r2SCAN+rVV10 gives tetragonal BiAuBa (I41md, tetragonal) an Au–Bi nearest-neighbor distance of 2.79 angstrom and a Ba–Au nearest-neighbor distance of 3.68 angstrom. r2SCAN+rVV10 predicts that Y10Sb3Se7 (C2/m) has an Y–Se nearest-neighbor distance of 2.87 angstrom and an Y–Sb nearest-neighbor distance of 2.96 angstrom. r2SCAN+rVV10 gives cubic AgFr2SbBr6 (Fm-3m, cubic) an Ag–Br nearest-neighbor distance of 2.79 angstrom, a Sb–Br nearest-neighbor distance of 2.79 angstrom and a Fr–Br nearest-neighbor distance of 3.95 angstrom. r2SCAN gives tetragonal ZnIrNi (I4mm, tetragonal) a Ni–Ir nearest-neighbor distance of 2.54 angstrom and a Ni–Zn nearest-neighbor distance of 2.56 angstrom. r2SCAN+rVV10 gives AlSeCl (C2/m) an Al–Cl nearest-neighbor distance of 2.10 angstrom and an Al–Se nearest-neighbor distance of 2.42 angstrom. r2SCAN predicts that orthorhombic UMnKS3 (Cmcm, orthorhombic) has a Mn–S nearest-neighbor distance of 2.35 angstrom, a U–S nearest-neighbor distance of 2.78 angstrom and a K–S nearest-neighbor distance of 3.25 angstrom. r2SCAN+rVV10 predicts that Rb3SbO3Se (R3c) has a Sb–O nearest-neighbor distance of 1.89 angstrom, a Sb–Se nearest-neighbor distance of 2.48 angstrom and a Rb–O nearest-neighbor distance of 2.73 angstrom. r2SCAN gives orthorhombic TaHf2Ge6 (C222, orthorhombic) a shortest Ge–Ge bond length of 2.70 angstrom, a Ta–Ge nearest-neighbor distance of 2.71 angstrom and a Hf–Ge nearest-neighbor distance of 2.73 angstrom. r2SCAN gives rhombohedral Al5Ga2 (R-3m, rhombohedral) a shortest Al–Al bond length of 2.73 angstrom and a Ga–Al nearest-neighbor distance of 2.78 angstrom. r2SCAN gives triclinic Hf7SiO16 (P1, triclinic) a Si–O nearest-neighbor distance of 1.72 angstrom and a Hf–O nearest-neighbor distance of 1.98 angstrom. r2SCAN+rVV10 gives Rb2Li2ZrTe4 (C222) a Zr–Te nearest-neighbor distance of 2.73 angstrom, a Li–Te nearest-neighbor distance of 2.80 angstrom and a Rb–Te nearest-neighbor distance of 3.86 angstrom. r2SCAN predicts that Y2MnScS6 (P21/c) has a Mn–S nearest-neighbor distance of 2.37 angstrom, a Sc–S nearest-neighbor distance of 2.49 angstrom and an Y–S nearest-neighbor distance of 2.73 angstrom. r2SCAN gives monoclinic RuCuCsF6 (C2/c, monoclinic) a Cu–F nearest-neighbor distance of 1.90 angstrom, a Ru–F nearest-neighbor distance of 1.96 angstrom and a Cs–F nearest-neighbor distance of 3.01 angstrom. r2SCAN+rVV10 predicts that tetragonal AlAgGeSe4 (I-4, tetragonal) has a Ge–Se nearest-neighbor distance of 2.37 angstrom, an Al–Se nearest-neighbor distance of 2.40 angstrom and an Ag–Se nearest-neighbor distance of 2.63 angstrom. r2SCAN predicts that orthorhombic K3ErSi3O10H2 (Pnma, orthorhombic) has a H–O nearest-neighbor distance of 1.00 angstrom, a Si–O nearest-neighbor distance of 1.59 angstrom, an Er–O nearest-neighbor distance of 2.19 angstrom and a K–O nearest-neighbor distance of 2.65 angstrom. r2SCAN predicts that orthorhombic Ni4Zr2HfSi4 (Immm, orthorhombic) has a Ni–Si nearest-neighbor distance of 2.33 angstrom, a Hf–Si nearest-neighbor distance of 2.70 angstrom and a Zr–Ni nearest-neighbor distance of 2.79 angstrom.